Simulation summary

Compound; Symmetry; Method; Result
AsLaNiPdSb; P4/nmm, no. 129; r²SCAN; "number of 4d electrons per palladium atom in filled states 9.3; centroid of the occupied Pd 4d PDOS (EF = 0) -3.25 eV; number of 5s electrons per antimony atom in filled states 1.5; centroid of the occupied Sb 5s PDOS (EF = 0) -10.14 eV; number of 5p electrons per antimony atom in filled states 3.5; centroid of the occupied Sb 5p PDOS (EF = 0) -3.50 eV"
BaGaIn2Sn; Imm2, no. 44; r²SCAN; "number of 5p electrons per barium atom in filled states 6.0; centroid of the occupied Ba 5p PDOS (EF = 0) -14.51 eV; number of 5s electrons per indium atom in filled states 1.1; centroid of the occupied In 5s PDOS (EF = 0) -5.97 eV; number of 5p electrons per indium atom in filled states 2.2; centroid of the occupied In 5p PDOS (EF = 0) -3.29 eV"
Ba8Ga2In; Imm2, no. 44; r²SCAN; "number of 5p electrons per barium atom in filled states 6.0; centroid of the occupied Ba 5p PDOS (EF = 0) -14.39 eV; number of 5s electrons per indium atom in filled states 1.6; centroid of the occupied In 5s PDOS (EF = 0) -4.85 eV; number of 5p electrons per indium atom in filled states 3.7; centroid of the occupied In 5p PDOS (EF = 0) -0.78 eV"
VO2F; P1; r²SCAN; "number of 3d electrons per vanadium atom in filled states 2.8; normalized first moment of the occupied V 3d projected density of states about the VBM -3.49 eV; number of 2p electrons per oxygen atom in filled states 4.6; normalized first moment of the occupied O 2p projected density of states about the VBM -2.35 eV; number of 2p electrons per fluorine atom in filled states 5.5; normalized first moment of the occupied F 2p projected density of states about the VBM -3.34 eV"
GdCuIn; P-62m; r²SCAN; "number of 5d electrons per gadolinium atom in filled states 2.2; centroid of the occupied Gd 5d PDOS (EF = 0) -2.07 eV; number of 4f electrons per gadolinium atom in filled states 7.0; centroid of the occupied Gd 4f PDOS (EF = 0) -5.47 eV; number of 3d electrons per copper atom in filled states 9.7; centroid of the occupied Cu 3d PDOS (EF = 0) -3.21 eV"
CaEuFeNbO6; F-43m, no. 216; r2SCAN+U; "number of 4d electrons per niobium atom in filled states 2.6; centroid of the occupied Nb 4d PDOS (EF = 0) -6.30 eV; number of 2p electrons per oxygen atom in filled states 5.0; centroid of the occupied O 2p PDOS (EF = 0) -4.76 eV"
BiSe6Y3; P21/m, no. 11; r2SCAN+rVV10; "number of 4d electrons per yttrium atom in filled states 1.7; number of 6s electrons per bismuth atom in filled states 2.0; normalized first moment of the occupied Bi 6s projected density of states about the VBM -10.32 eV; number of 6p electrons per bismuth atom in filled states 2.2; number of 4p electrons per selenium atom in filled states 4.7; normalized first moment of the occupied Se 4p projected density of states about the VBM -1.91 eV"
AmNbO4; P2/c, no. 13; r²SCAN; "number of 6d electrons per americium atom in filled states 1.1; normalized first moment of the occupied Am 6d projected density of states about the VBM -4.82 eV; number of 5f electrons per americium atom in filled states 6.2; normalized first moment of the occupied Am 5f projected density of states about the VBM -0.48 eV; number of 4d electrons per niobium atom in filled states 2.5; normalized first moment of the occupied Nb 4d projected density of states about the VBM -5.34 eV"
RbScGeCl6; P312; r2SCAN+rVV10; "number of 3p electrons per chlorine atom in filled states 5.5; normalized first moment of the occupied Cl 3p projected density of states about the VBM -2.38 eV"
Al2GaLa; Cmcm, no. 63; r²SCAN; "number of 4p electrons per gallium atom in filled states 2.1; centroid of the occupied Ga 4p PDOS (EF = 0) -2.88 eV; number of 3p electrons per aluminum atom in filled states 2.0; centroid of the occupied Al 3p PDOS (EF = 0) -3.07 eV"
BaGdNbO6Sr; P-1, no. 2; r²SCAN; "number of 4d electrons per niobium atom in filled states 2.5; normalized first moment of the occupied Nb 4d projected density of states about the VBM -3.25 eV; number of 2p electrons per oxygen atom in filled states 5.0; normalized first moment of the occupied O 2p projected density of states about the VBM -1.69 eV"
Ti4GaAl; C2/m; r²SCAN; "number of 3p electrons per aluminum atom in filled states 2.5; centroid of the occupied Al 3p PDOS (EF = 0) -2.54 eV"
Cs2F10H4Sn; P21/c, no. 14; r²SCAN; "number of 1s electrons per hydrogen atom in filled states 0.3; normalized first moment of the occupied H 1s projected density of states about the VBM -4.64 eV; number of 2p electrons per fluorine atom in filled states 5.6; normalized first moment of the occupied F 2p projected density of states about the VBM -1.11 eV"
GaLa2Te; P4/mmm, no. 123; r2SCAN+rVV10; "number of 5d electrons per lanthanum atom in filled states 2.2; centroid of the occupied La 5d PDOS (EF = 0) -1.86 eV; number of 4f electrons per lanthanum atom in filled states 0.1; centroid of the occupied La 4f PDOS (EF = 0) -1.75 eV; number of 4s electrons per gallium atom in filled states 1.3; centroid of the occupied Ga 4s PDOS (EF = 0) -5.39 eV"
MgAlF5·2H2O; Imma, no. 74; r²SCAN; "number of 3p electrons per aluminum atom in filled states 0.5; normalized first moment of the occupied Al 3p projected density of states about the VBM -4.21 eV; number of 2p electrons per oxygen atom in filled states 5.1; normalized first moment of the occupied O 2p projected density of states about the VBM -2.90 eV; number of 1s electrons per hydrogen atom in filled states 0.3; normalized first moment of the occupied H 1s projected density of states about the VBM -6.03 eV"
Rb2ZnBr4; P21/c; r2SCAN+rVV10; "number of 4p electrons per rubidium atom in filled states 6.0; normalized first moment of the occupied Rb 4p projected density of states about the VBM -9.18 eV; number of 3d electrons per zinc atom in filled states 10; normalized first moment of the occupied Zn 3d projected density of states about the VBM -5.29 eV; number of 4p electrons per bromine atom in filled states 5.7; normalized first moment of the occupied Br 4p projected density of states about the VBM -1.10 eV"